DFT results

NHS2O4F2 in #4 | r2SCAN+rVV10 | electron mass (at 2° from [10−1]): 0.69 m_e | electron mass (at 13° from [101]): 0.71 m_e | electron mass (along b): 0.74 m_e
rubidium chromium molybdenum oxide RbCrMo2O8 in #164 | r2SCAN+U | electron mass (in the ab plane): 1.6 m_e | electron mass (along c): 28 m_e
SrGa2Se2S2 in #66 | r2SCAN+rVV10 | electron mass (along c): 0.37 m_e | electron mass (along a): 0.38 m_e | electron mass (along b): 0.66 m_e
nickel scandium iodide NiSc7I12 in #148 | r2SCAN+rVV10 | electron mass (in the ab plane): 1.8 m_e | electron mass (along c): 1.4 m_e
C15H14FNO2 in #5 | r2SCAN+rVV10 | electron mass (at 6° from the normal to the ab plane): 3.2 m_e | electron mass (along b): 3.7 m_e | electron mass (at 6° from a): 8.9 m_e
thallium dysprosium neptunium sulfide Tl2Dy2NpS6 in #12 | r2SCAN+rVV10 | electron mass (along a): 3.2 m_e | electron mass (along b): 3.8 m_e | electron mass (normal to the ab plane): 23 m_e
α-YSF | DFT-r2SCAN | electron mass (in the ab plane): 0.32 m_e | electron mass (along c): 0.98 m_e
strontium tin vanadium oxide Sr2SnVO6 in #14 | r2SCAN+U | electron mass (along b): 2.4 m_e | electron mass (along a): 2.9 m_e | electron mass (normal to the ab plane): 15 m_e
yttrium silver oxide YAgO2 in #166 | DFT-r2SCAN | electron mass (in the ab plane): 0.98 m_e | electron mass (along c): 0.39 m_e
RbCrH2F6 in #15 | r2SCAN+U+rVV10 | electron mass (normal to the ab plane): 12 m_e
strontium yttrium indium telluride Sr2YInTe5 in #36 | r2SCAN+rVV10 | electron mass (along a): 0.17 m_e | electron mass (along c): 0.29 m_e | electron mass (along b): 29 m_e
cesium potassium palladium fluoride CsKPdF6 in #156 | DFT-r2SCAN | electron mass (in the ab plane): 6.0 m_e
C10H12AgN5O3 in #15 | r2SCAN+rVV10 | electron mass (at 5° from [101]): 9.9 m_e | electron mass (at 26° from a): 24 m_e
nickel cobalt fluoride Ni3CoF8 in #21 | r2SCAN+U | electron mass (along c): 20 m_e | electron mass (along a): 24 m_e
YNbCo2Sb2 in Pmn21 | DFT-r2SCAN | electron mass (along c): 1.1 m_e | electron mass (along a): 1.7 m_e | electron mass (along b): 2.1 m_e
Cs2CrCl6 in P63mc | r2SCAN+U+rVV10 | electron mass (in the ab plane): 9.7 m_e | electron mass (along c): 11 m_e
lithium barium neptunium telluride LiBaNpTe3 in #63 | r2SCAN+rVV10 | electron mass (along a): 0.30 m_e | electron mass (along b): 0.60 m_e | electron mass (along c): 0.77 m_e
PaAt4 in #12 | r2SCAN+rVV10 | electron mass (along a): 16 m_e | electron mass (along b): 24 m_e
AlH3 in R-3c | DFT-r2SCAN | electron mass (in the ab plane): 0.45 m_e | electron mass (along c): 0.23 m_e
mercury hafnium sulfide HgHfS2 in #156 | r2SCAN+rVV10 | electron mass (in the ab plane): 0.43 m_e | electron mass (along c): 0.53 m_e
sodium magnesium iron oxide Na3Mg2FeO6 in #12 | r2SCAN+U | electron mass (at 5° from [101]): 2.0 m_e | electron mass (along b): 4.7 m_e | electron mass (at 10° from [10−1]): 11 m_e
BaEu2I6 in P-31m | r2SCAN+rVV10 | electron mass (in the ab plane): 0.59 m_e | electron mass (along c): 1.0 m_e
calcium ruthenium oxide Ca2Ru7O18 in #2 | DFT-r2SCAN | electron mass (at 30° from the normal to the bc plane): 2.4 m_e | electron mass (at 12° from b): 3.4 m_e | electron mass (at 23° from the normal to the ab plane): 5.5 m_e
post-perovskite NaZnF3 in Cmcm | DFT-r2SCAN | electron mass (along a): 0.49 m_e | electron mass (along c): 0.52 m_e | electron mass (along b): 0.56 m_e
RuO2F in #52 | DFT-r2SCAN | electron mass (along a): 3.8 m_e | electron mass (along b): 5.4 m_e | electron mass (along c): 44 m_e
rubidium barium tantalum sulfide RbBaTaS4 in #62 | r2SCAN+rVV10 | electron mass (along b): 1.1 m_e | electron mass (along c): 3.7 m_e | electron mass (along a): 6.7 m_e
barium selenide BaSe2 in #141 | r2SCAN+rVV10 | electron mass (in the ab plane): 0.64 m_e | electron mass (along c): 0.22 m_e
Sr2TeS in #194 | r2SCAN+rVV10 | electron mass (in the ab plane): 0.44 m_e | electron mass (along c): 0.59 m_e
Rb2Zn(N3)4 in #29 | DFT-r2SCAN | electron mass (along b): 1.9 m_e | electron mass (along c): 17 m_e
CsPdP2O7 in C2 | DFT-r2SCAN | electron mass (along b): 3.4 m_e | electron mass (along a): 4.4 m_e
cesium thallium palladium chloride CsTlPdCl4 in #47 | r2SCAN+rVV10 | electron mass (along b): 0.75 m_e | electron mass (along c): 1.2 m_e | electron mass (along a): 11 m_e
CaZnPI in #166 | r2SCAN+rVV10 | electron mass (in the ab plane): 0.14 m_e